With PBE0-D3(BJ) on r²SCAN+rVV10 geometries, we obtain for the reaction B-O + H2 → B-H + H-O of one molecule with one B-O bond in boron-doped amorphous silica (4 B per 15 Si, Si30B8O72 supercell) (one scissile bond (1.37 Å, chosen for a low TS), attacked B center bound to 3 O, leaving-group O to 1 B and 1 Si at 125° to the scissile bond) (remark: the same calculation in r2SCAN+rVV10 missed its lab check on reaction energies; the glass is a bond-switching model; the attacked bond doesn't fully break) an E(product) − E(empty glass) − E(free molecule) of 0.82 eV. Calculations on Co(iPr-amd)2 adsorbed on Co/Si-terminated CoSi(100) precovered with 5.1 Cl per nm² (1.56 nm² cell, iPr-amd: N,N'-diisopropylacetamidinate) with optB88-vdW//rev-vdW-DF2 (remark: the same calculation in rev-vdW-DF2 missed its lab check on clean surfaces; includes a transfer of charge that depends on the cell, and is probably overstated; close to its periodic image, so may depend on the cell's size; it binds differently on the clean surface) yield a change in adsorption energy relative to the clean surface (positive = weaker binding) of 2.33 eV. With DFT-HSE06, we obtain for C on O's site next to Zn on Al's site in alpha-Al2O3 [R-3c] (charge +2, spin 1/2, about C1 symmetry, nucleus: O with 4 Al at 1.83 to 1.98 Å, 2.53 Å from the atom with the most spin) an isotropic part of the ¹⁷O hyperfine tensor of -13.9 MHz, an anisotropic ¹⁷O hyperfine coupling constant b (A∥ = a + 2b) of -6.35 MHz, a ¹⁷O NQCC of 2.79 MHz, an EFG asymmetry parameter η of 0.20, a Voronoi atomic spin population ρ of 0.035 electrons and a l = 0 projected spin population in the atom's PAW sphere of 0.002 electrons. Calculations on the reaction Ta-N + CH3OH → Ta-OCH3 + H-N of one molecule with one Ta-N bond in vitreous Ta3N5 (one scissile bond of 1.98 Å selected for a low-lying transition state, with 5 N around the target Ta and 3 Ta around the leaving N, whose other bonds are at 95° and 159° to it) with PBE0-D3(BJ) on r²SCAN+rVV10 geometries (remark: the same calculation in r2SCAN+rVV10 missed its lab check on reaction energies; a learned potential made the glass; the search is unsure in glasses with a metal; the attacked bond doesn't fully break) yield an E(product) − E(empty glass) − E(free molecule) of 0.35 eV. With r²SCAN on r²SCAN+rVV10 geometries, we obtain for a surface Zr atom (bonded to H and 6 O; 1.2 Å below the adsorbate-free surface's top heavy atom) beside intact adsorbed Si2H6 on hydroxylated monoclinic ZrO2(-111), with 4.5 bridging OH per nm² (coverage 0.75 per nm²) (remark: a bond of the surface opens) a net Bader charge of the zirconium atom in the ground state of 2.62 e and an atoms-in-molecules (AIM) charge on Zr with the core vacancy present and its charge counted of 2.61 e. Calculations on a surface Si atom (bonded to 3 Si, and to C of the adsorbate; 2.0 Å below the adsorbate-free surface's top heavy atom) beside reacted AlMe2Cl (split into CH3AlBrCl (with Br from the slab, with no bond to the surface) and CH3 (on Si)) on Si(100)-(2×1), with one Br on each dimer atom (coverage 0.85 per nm²) with HSE06 ΔSCF on r²SCAN+rVV10 geometries (remark: its lab check passed, but had no case like this; other products may be lower) yield a BE(Si 2p3/2) relative to E_vac of the surface prior to adsorption (single-line experimental calibration) of 104.89 eV and a Si 2p3/2 CLS relative to the substrate component of 0.07 eV. With DFT-r2SCAN, we obtain for substitutional nitrogen (N_O) near the interface in an amorphous Al2O3-on-InGaZn4O7 stack, both layers amorphous (4-coordinated site (all Al) in amorphous Al2O3, 2.3 Å away from interface 1) (remark: one site in one model; shallow levels aren't counted; includes a wider rearrangement of the stack) a preferred charge state for a Fermi level at the valence band top of amorphous InGaZn4O7 of 4 e and a stable charge q with the Fermi energy at the amorphous InGaZn4O7 conduction-band edge of -1 e. With r²SCAN+rVV10, we obtain for polar orthorhombic (Pca21) Hf0.25Zr0.75O2 with Ba on 3.12% of the cation sites and compensating vacancies on 1.56% of the O sites (stress-free, one quasi-random Zr24Hf7BaO63 cell, uniform polarization reversal through the tetragonal structure) (remark: not checked against measurements; the tetragonal structure is distorted; the reversed state isn't stable) a barrier for reaching the tetragonal structure of 36.0 meV per formula unit. Calculations on the reaction Ir(C2H4)2(acac)* → Ir(C2H4)2* + acac* on Ir(111) precovered with 5.6 NH per nm² (1.61 nm² cell, acac: acetylacetonate) with harmonic transition-state theory on optB88-vdW//rev-vdW-DF2 (remark: the same calculation in rev-vdW-DF2 missed its lab check on clean surfaces' barriers; the layer has a lower arrangement that the search missed; the search may have missed a lower arrangement of the layer; may be too fast, as any rise to the separated fragments isn't counted) yield a base-10 logarithm of the forward reaction rate constant in s⁻¹ at 200 °C of 8.8, a base-10 logarithm of the forward reaction rate constant in s⁻¹ at 300 °C of 9.7, a base-10 logarithm of the forward reaction rate constant in s⁻¹ at 400 °C of 10.2 and a log₁₀ of the reaction probability per gas-surface collision at 300 °C, without blocking by the layer of 0.0. Calculations on an O atom (bonded to 2 Ga and 1 Zn; 3.01 Å from the defect) at interstitial H (charge -1; as H on metal; nearest metals Zn at 1.6 Å, In at 1.9 Å, Ga at 3.4 Å, Zn at 3.5 Å and Zn at 3.5 Å) in amorphous In-Ga-Zn oxide (In:Ga:Zn = 2:1:2) with HSE06 on r²SCAN geometries (remark: such values missed their lab check; a learned potential made the glass; usually not the lowest form at this charge) yield a NQCC C_Q for ¹⁷O of 5.02 MHz. Calculations on SiH3(NiPr2) adsorbed on hydroxylated bixbyite In2O3(111), with 3.4 bridging OH per nm² (coverage 0.56 per nm², reacted: split into SiH2 (on O) and C6H15N (unbound), 1 Si-H and 1 Si-N bonds opened and 1 N-H bond formed) with r²SCAN+rVV10 (remark: not checked against measurements; electrons probably enter the slab's conduction band, so it's sensitive to the cell and method; other products may be lower) yield a reaction energy for chemisorption from the gas, with reaction at the surface (negative = exothermic) of -2.01 eV. With PBEsol on rescaled r²SCAN geometries, we obtain for the substitutional-interstitial Mn-H pair (Mn on the Mo site) in molybdenum [Im-3m] (108-atom host supercell) (remark: not checked against measurements; the functionals find different magnetic states; only an order of magnitude, with no vibrational entropy) a log10 of the equilibrium association constant K = [XY]/([X][Y]) in dilute solution at 100 °C (pair and free-solute concentrations per host atom) of 4.6 and a log10 of the equilibrium association constant K = [XY]/([X][Y]) in dilute solution at 400 °C (pair and free-solute concentrations per host atom) of 2.8. Calculations on Nb on Hf's site next to interstitial F in monoclinic HfO2 [P21/c] (charge +1, spin 1/2, about C1 symmetry, nucleus: Nb with 7 O at 1.90 to 2.28 Å, part of the defect, 3.88 Å from the atom with the most spin) with DFT-HSE06 yield a Voronoi atomic spin population ρ of 0.000 electrons. With HSE06-D3(BJ)//r²SCAN+rVV10, we obtain for the reaction SiH2Br2(g) → SiH2Br* + Br* (dissociative adsorption; the two halves go to facing atoms of two dimer rows) at whichever two nearby dimer atoms give the lowest path (bare Ge and bare Ge) on clean Ge(001)-2×1 (2.56 nm² cell) (remark: not checked against measurements) an energy of adsorption before reaction, with negative values for bound states of -0.74 eV, a reaction energy relative to the separated reactants of -1.69 eV and a reaction energy ΔE, separated reactants → product, at the most favorable site found of -1.84 eV. With r²SCAN ΔSCF on HSE06 geometries, we obtain for a Si atom (bonded to 3 C at 1.99 to 2.00 Å; 0.0 Å from the defect's centre; at the interface) at a Si dangling bond (backed by three C) (charge -1; at the interface) in a stack of SiO2/4H-SiC(1-100) stack (remark: atoms' shifts narrowly missed their lab check; one small model of the interface; the frozen core made Si's shifts 12% too large in test molecules) a ΔEB(Si 2p) relative to the same atom in the defect-free system of -2.14 eV. With DFT-r2SCAN, we obtain for an O atom (bonded to 1 In, 1 Ga and 1 Zn at 1.84 to 2.00 Å) in amorphous In-Ga-Zn oxide (In:Ga:Zn = 1:4:1) (defect-free, quenched sample 6) (remark: such values missed their lab check; a learned potential made the glass) a NQCC C_Q for ¹⁷O of 5.35 MHz and an EFG asymmetry parameter η of 0.27.